Crystal  Space group  System  Method  Result  experimental value
CaHg2Cd3F12  Pmm2, No. 25  -  r2SCAN+rVV10  mass density 6.97 g cm⁻³; energy relative to competing phases 8 meV atom⁻¹; atomization energy per atom 3.55 eV per atom  -
Ni9As8  Fm-3m  -  r2SCAN+rVV10  mass density 7.03 g cm⁻³; energy relative to competing phases 84 meV atom⁻¹; atomization energy per atom 4.28 eV per atom; density of states at the Fermi level 0.46 per eV per atom  -
SrZn4Se5  P2_13, No. 198  -  r2SCAN+rVV10  mass density 5.21 g cm⁻³; energy relative to competing phases 76 meV atom⁻¹; atomization energy per atom 3.28 eV per atom  -
NbAsS2  P-3m1, No. 164  -  r²SCAN  mass density 4.45 g cm⁻³; energy relative to competing phases 11 meV atom⁻¹; atomization energy per atom 4.70 eV per atom; density of states at the Fermi level 0.23 per eV per atom  -
Fe2Co4SiAs  P4/mmm, No. 123  -  r²SCAN  mass density 8.15 g cm⁻³; energy relative to competing phases 95 meV atom⁻¹; atomization energy per atom 4.69 eV per atom; density of states at the Fermi level 0.32 per eV per atom  -
CoRuOsAu2Al4  Cmcm, No. 63  -  r²SCAN  mass density 11.32 g cm⁻³; energy relative to competing phases 16 meV atom⁻¹; atomization energy per atom 4.98 eV per atom; density of states at the Fermi level 0.24 per eV per atom  -
trirutile FeTa2O6  -  -  r2SCAN+U  mass density 8.15 g cm⁻³; energy relative to competing phases -47 meV atom⁻¹  density 7.9 g/cm³ (tapiolite)
Ti2PSe2  R-3m, No. 166  -  r²SCAN  mass density 4.75 g cm⁻³; atomization energy per atom 4.84 eV per atom; density of states at the Fermi level 0.482 per eV per atom  -
KSr2Ni5Ge5  P4/nmm  no spin  r2SCAN+rVV10  mass density 5.56 g cm⁻³; atomization energy per atom 4.26 eV per atom; density of states at the Fermi level 0.563 per eV per atom  -
Ti3In2Sn  P4/mmm, No. 123  -  r²SCAN  mass density 7.06 g cm⁻³; energy relative to competing phases 71 meV atom⁻¹; atomization energy per atom 3.93 eV per atom; density of states at the Fermi level 0.53 per eV per atom  -
CuAsF6  R-3, No. 148  -  r²SCAN  mass density 4.04 g cm⁻³; atomization energy per atom 3.48 eV per atom; density of states at the Fermi level 0.07 per eV per atom  -
Al2W3N6  P6_3/mcm, No. 193  -  r²SCAN  mass density 10.71 g cm⁻³; energy relative to competing phases -36 meV atom⁻¹; atomization energy per atom 6.41 eV per atom  -